Calculations on a Zn atom (bonded to 5 O; 2.78 Å from the defect) at interstitial H (charge +1; as a hydroxyl; nearest metals Zn at 2.4 Å, Zn at 2.5 Å, Zn at 2.5 Å, Zn at 2.6 Å and Zn at 2.8 Å) in amorphous Ga-Zn mixed oxide with a molar Ga-to-Zn ratio of 1:5 with LAK on r2SCAN geometries (remark: such values missed their lab check; a learned potential made the glass; includes a lasting rearrangement of the glass) yield a quadrupole coupling C_Q of ⁶⁷Zn of 25.3 MHz.
With r2SCAN on HSE06 geometries, we obtain for the Mn$_{\mathrm{Ga}}$-N$_{\mathrm{i}}$ associate in wurtzite gallium nitride (P6$_3$mc, No. 186) (charge 0, spin 5/2, about C1 symmetry, nucleus: Ga with 4 N at 1.91 to 1.98 Å, 3.36 Å from the atom with the most spin) (remark: a state with opposed spins is lower; not HSE06's ground state; the isotropic part lacks core polarization; in a test radical the isotropic part was over 25% off the all-electron value) an isotropic ⁶⁹Ga hyperfine coupling a of 34.9 MHz and an axial ⁶⁹Ga hyperfine coupling b (A∥ = a + 2b) of 4.22 MHz.
With ωB97X-D3(BJ), we obtain for the product-side complex in the gas-phase protolytic ligand exchange AlCl3 + HBr → AlBrCl2 + HCl (total electron spin 0) a H-Cl distance (bond that the reaction forms) of 1.29 Å and a H-Cl Mayer bond order (bond that the reaction forms) of 0.93.
Calculations on an In atom (bonded to 5 O; to 6 O without the defect; 2.44 Å from the defect) at an O vacancy holding one H (charge +1; as H on metal; the missing O was bonded to 1 In and 3 Zn; nearest metals Zn at 1.8 Å, Zn at 1.8 Å, Zn at 2.0 Å, In at 2.4 Å and Ga at 3.6 Å) in amorphous oxide with a metal composition of In:Ga:Zn = 1:1:4 with r2SCAN (remark: such values missed their lab check, which had only other elements; a learned potential made the glass) yield a quadrupole coupling C_Q of ¹¹⁵In of -218 MHz and a field-gradient asymmetry η of 0.82.
With PBE0-D3(BJ)//ωB97X-D3(BJ), we obtain for the product complex of the gas-phase ligand exchange Ta((CH3)3CN)(N(CH3)2)3 + Al(CH3)3 → Ta((CH3)3CN)(N(CH3)2)2(CH3) + Al(N(CH3)2)(CH3)2 (multiplicity: singlet) (remark: not checked against measurements) an enthalpy at 298 K relative to the separated reactants of -165.5 kJ/mol.
Calculations on HfO$_2$ (polar orthorhombic, No. 29) doped with Al on 3.12% of cation sites and H on 1.56% of anion sites (zero stress, single Hf$_{31}$AlO$_{63}$H SQS cell, homogeneous polarization switching with polar and spacer layers interchanged) with HSE06 on r2SCAN+rVV10 geometries (remark: another path to the same state is lower) yield a calculated band gap (at the transition state) of 6.21 eV.
With rev-vdW-DF2//r2SCAN+rVV10, we obtain for the reaction Si3H8(g) → Si3H7* + H* (dissociative adsorption) at the two atoms of one dimer (bare Ge and bare Ge) on 2×1-reconstructed clean Ge(001) (2.56 nm² surface cell) (remark: not checked against measurements) an adsorption energy before reaction (negative if bound) of -0.63 eV and a reaction energy (from the separated reactants to the product) of -1.53 eV.
Calculations on the reaction O-ZnCl* + Sb(SiMe3)3 → O-Zn(Sb(SiMe3)2)* + SiMe3Cl (ligand swap with a co-reactant; following O-H* + ZnCl2 → O-ZnCl* + HCl; the grafted Zn is bonded to one O and one OH of the surface) on hydroxylated α-cristobalite SiO$_2$(101) with 4.9 single silanols per nm² (1.63 nm² surface cell) with r2SCAN+rVV10 yield a zero-point correction to the activation barrier (from the adsorbed state) of -0.01 eV, a zero-point correction to the transition-state energy (relative to the separated reactants) of -0.02 eV, a zero-point correction to the adsorption energy before reaction of -0.01 eV and a zero-point correction to the reaction energy (from the separated reactants to the separated products) of 0.00 eV.
Calculations on the reaction N2H4 → NHNH2* + H* (dissociative adsorption) on clean ZnO(10-10) (wurtzite) (1.34 nm² surface cell) with HSE06-D3(BJ)//r2SCAN+rVV10 (remark: not checked against measurements) yield an adsorption energy before reaction (negative if bound) of -1.84 eV and a reaction energy (from the separated reactants to the product) of -1.63 eV.
Calculations on CH$_4$ adsorbed on OH-terminated amorphous Ta$_2$O$_5$ (4.7 OH nm⁻²) (adsorbed without dissociation, 0.79/nm²) with rev-vdW-DF2//r2SCAN+rVV10 (remark: not checked against measurements; one small patch, and a learned potential made the glass; the surface is metastable, as it has a lower form) yield an adsorption energy (negative if bound) of -0.21 eV.
Calculations on a Ga atom (bonded to 4 O; 2.81 Å from the defect) at an O vacancy holding one H (charge +1; as H on metal; the missing O was bonded to 2 Ga and 1 Zn; nearest metals Ga at 1.6 Å, Zn at 2.3 Å, Ga at 2.8 Å, Ga at 2.8 Å and Ga at 3.2 Å) in amorphous Ga-Zn mixed oxide with a molar Ga-to-Zn ratio of 5:1 with r2SCAN (remark: not checked against measurements; a learned potential made the glass; without the cell's charged background, about 0.2 eV higher per unit of positive charge; with the core hole its sign may differ) yield an initial-state Ga 1s binding-energy shift (relative to its element's mean in the defect-free film) of 0.60 eV and an initial-state Ga 1s binding-energy shift (relative to the same atom without the defect) of 0.55 eV.
Calculations on a Ga atom (bonded to 4 O; 3.13 Å from the defect) at interstitial H (charge -1; as H on metal; nearest metals Ga at 1.8 Å, Zn at 1.8 Å, Zn at 2.8 Å, In at 2.9 Å and Ga at 3.1 Å) in amorphous oxide with a metal composition of In:Ga:Zn = 1:3:2 with r2SCAN (remark: such values missed their lab check; a learned potential made the glass; usually not the lowest form at this charge) yield a quadrupole coupling C_Q of ⁷¹Ga of -17.5 MHz and a field-gradient asymmetry η of 0.35.
With r2SCAN, we obtain for the O atom (of those within 4 Å) whose 1s level changes most at an O vacancy holding one H (charge +1) in amorphous InGaZnO4 of low density (4.75 g/cm³) (remark: such values missed their lab check; a learned potential made the glass; some sites include a lasting rearrangement of the glass) a size of the quadrupole coupling C_Q of ¹⁷O (mean over 24 sites) of 4.05 MHz, a size of the quadrupole coupling C_Q of ¹⁷O (lowest of 24 sites) of 1.66 MHz, a size of the quadrupole coupling C_Q of ¹⁷O (highest of 24 sites) of 5.92 MHz and a scatter (1σ) of the size of the quadrupole coupling C_Q of ¹⁷O (over 24 sites) of 1.45 MHz.
With ωB97X-D3(BJ), we obtain for the transition state of the gas-phase ligand exchange PtH(CH3)2Cp + AlH3 → PtH2(CH3)Cp + AlH2(CH3) (2-step reaction in the singlet state, step 1) a Al-C distance (bond that the reaction forms) of 2.39 Å and a Al-C Mayer bond order (bond that the reaction forms) of 0.31.
Calculations on ZrAl3 (I4/mmm) (D023 structure, in tension along [100], other stresses relaxed) with r2SCAN (remark: this method missed its lab check; in r2SCAN an instability sets in before the peak) yield an ideal tensile strength (first peak of the true stress) of 22.2 GPa and a ratio of the ideal strength to the Young's modulus of 0.111.
Calculations on an anatase-type TiO$_2$–ZrO$_2$ superlattice with (001) stacking (5 + 1 cation layers per period, relaxed at zero stress, C2) with PBEsol (remark: not checked against measurements) yield a calculated band gap of 2.09 eV.
Calculations on the N$_{\mathrm{B}}$ defect in cubic boron nitride (μ$_{tot}$(q = 0) = 0 μB, μ$_{tot}$(q = -1) = 1 μB) with HISS (remark: a lower electronic state was found; from an extrapolated curve; such barriers missed their lab check, and real ones can be far lower) yield a Marcus capture barrier (electron capture at charge 0) of 0.18 eV and a Marcus capture barrier (hole capture at charge -1) of 0.76 eV.
With ωB97M-V/SMD//B3LYP-D4, we obtain for the first TS of aqueous Sn-O scission in Sn(OH)$_2$F-OSn(OH)$_3$ (SnO$_2$ cluster model) by H$_2$O$_2$, its O-O bond preserved (3 further explicit waters, etchant at 1 mol/L, a path on which the metal first binds the new group; at this point: Sn-O forms) a Sn-O Wiberg bond order (bond to the leaving group) of 0.43, an intrinsic atomic orbital charge on the central Sn of 2.02 e, an intrinsic atomic orbital charge on the leaving O of -0.85 e and a Sn-O Wiberg bond order (forming bond) of 0.05.
Calculations on the Ti$_{\mathrm{Hf}}$-Li$_{\mathrm{i}}$ associate in monoclinic hafnium oxide (P2$_1$/c, No. 14) (charge -1, spin 1, about C1 symmetry, nucleus: O with 3 Hf at 2.09 to 2.21 Å and 1 Ti at 2.16 Å, 2.16 Å from the atom with the most spin) with HSE06 yield a principal ¹⁷O hyperfine value (smallest in size) of 1.47 MHz, a principal ¹⁷O hyperfine value (middle in size) of -2.11 MHz, a principal ¹⁷O hyperfine value (largest in size) of 4.02 MHz and a core-polarization part of the isotropic ¹⁷O hyperfine coupling of 0.91 MHz.
Calculations on a free-standing (001) film of 6 cation layers cut from monoclinic (P21/c) Hf0.5Zr0.5O2 (Hf and Zr in alternate planes, 2×1 cell, bare, doped with 2 N for O and 1 O vacancy per 53 Å² cell, dopants in the second cation layer at the face with the lower vacuum level before doping) with r2SCAN+rVV10 (remark: this method missed its lab check; the doped film is only metastable with the dopants in the middle) yield a segregation energy from the film's middle (negative if favorable) of -0.036 eV per N.
Calculations on single Fe atom on free-standing monolayer 1H-MoSe$_2$ with a V_MoSe6 vacancy complex (one Mo and its six Se neighbours missing) (relaxed adsorbed position, 74 atoms per periodic cell of the sheet) with r2SCAN+rVV10 yield a highest filled level relative to the vacuum (on the atom's side) of -5.45 eV and a lowest empty level relative to the vacuum (on the atom's side) of -5.21 eV.
With HISS + one-dimensional multiphonon theory with HSE06 coupling, we obtain for the Ga$_{\mathrm{Al}}$-v$_{\mathrm{N}}$ associate in w-aluminum nitride (μ$_{tot}$(q = +2) = 1 μB, μ$_{tot}$(q = +1) = 0 μB) (remark: other routes probably dominate; such values missed their lab check badly, and real capture can be far faster) a direct multiphonon capture cross-section at 300 K (hole capture at charge +1) of 3.2e-20 cm².
With ωB97M-V/SMD//B3LYP-D4, we obtain for the aqueous reaction CH3C(O)OOH + Si(OH)3(Ge(SiH3)3) → CH3COOH + Si(OH)3(OGe(SiH3)3) (undissociated molecules at 1 mol/L in pure water, no explicit solvent) (remark: checked against only a few measurements) a Gibbs energy of reaction at 25 °C of -443.3 kJ/mol and an electronic energy of reaction of -453.0 kJ/mol.
Calculations on an O atom (bonded to 4 Zn at 1.95 to 2.02 Å) in amorphous In-Ga-Zn oxide (In:Ga:Zn = 1:3:6) (defect-free, quenched sample 5) with HSE06 on r2SCAN geometries (remark: such values missed their lab check; a learned potential made the glass) yield a quadrupole coupling C_Q of ¹⁷O of -0.96 MHz.
Calculations on an O atom (bonded to 3 Ga at 1.89 to 1.90 Å) in amorphous In-Ga mixed oxide with a molar In-to-Ga ratio of 1:2 (quenched structure 6, no defects) with r2SCAN (remark: such values missed their lab check; a learned potential made the glass) yield a quadrupole coupling C_Q of ¹⁷O of 5.94 MHz and a field-gradient asymmetry η of 0.20.
With RPBE on r2SCAN geometries, we obtain for Co on Hf's site in HfC (Fm-3m) (remark: not checked against measurements) a solution energy (against bulk Co and bulk Hf) of 5.31 eV.
Calculations on atomic N on acac-precovered Mo(110) (2.3 acac/nm²) (1.75 nm² cell, acac: acetylacetonate) with rev-vdW-DF2 (remark: this method missed its lab check on clean surfaces; the layer has a lower arrangement that the search missed; the clean surface's cell may differ in width) yield a change in adsorption energy from the clean surface (positive if weaker) of 0.03 eV.
Calculations on the Si$_{\mathrm{N}}$-H$_{\mathrm{i}}$ associate in beta-silicon nitride (P6$_3$/m, No. 176) (N site type: 3 × Si at mean 1.74 Å, spin polarization 1 μB at q = -1 and 0 μB at q = -2, metastable minimum used for q = -2) with r2SCAN + one-dimensional multiphonon theory with HSE06 coupling (remark: one charge is never the lowest (negative U); the pair isn't bound at some charges; depends on where the coupling is taken; such values missed their lab check badly, and real capture can be far faster) yield a direct multiphonon capture cross-section at 300 K (electron capture at charge -1) of 1.5e-17 cm².
With transition-state theory on r2SCAN+rVV10, we obtain for the reaction Si-Si + H2 → Si-H + H-Si of one molecule with one Si-Si bond in amorphous Si$_{44}$O$_{66}$ (SiOₓ, x = 1.5) (single bond picked as typical, 2.34 Å, attacked Si with 2 O and 2 Si, leaving Si with 4 Si, bond angles to it 96°, 97° and 104°) (remark: not checked against measurements; the glass is a bond-switching model; other bonds change too; no tunnelling or back reaction) a log10 of the prefactor in s⁻¹ (including the zero-point term, 900 °C) of 12.6.
With PBEsol (partly with r2SCAN force constants) + T-matrix and Boltzmann transport, we obtain for the Fe$_{\mathrm{Ga}}$ defect in beta-gallium oxide (octahedrally coordinated Ga site, +1 charge state, spin with 2 unpaired electrons, without carrier scattering, 1e20 cm⁻³ defects, at 300 K, single-mode RTA) (remark: the same calculation in r2SCAN missed its lab check on dopants that give free carriers; the defect's scattering is probably a little low; leaves out scattering by the defect's spin or reorientation; the change in the bonds probably reaches beyond the atoms calculated; sensitive to a small gap between the defect's levels) a phonon frequency (below which 50% of the heat is carried) of 2.1 THz and a phonon mean free path (below which 50% of the heat is carried) of 78 nm.
With r2SCAN, we obtain for IrAl3 (P63/mmc) (Na3As-type structure, in tension along [10-10], other stresses relaxed) a stiffness of the softest long-wavelength acoustic wave (at 12.5% tensile strain) of 30.3 GPa.
With optB88-vdW//rev-vdW-DF2, we obtain for the reaction Al(CH$_3$CH(CH$_2$)CH$_3$)2(Cp)* → Al(CH$_3$CH(CH$_2$)CH$_3$)2* + (Cp)* on Al-terminated Ni$_2$Al$_3$(10-11) (remark: this method puts whole depositions too far uphill; an adsorbate's ring lies on the surface, and has nearly left its metal) a reaction energy (each species adsorbed separately) of -0.59 eV.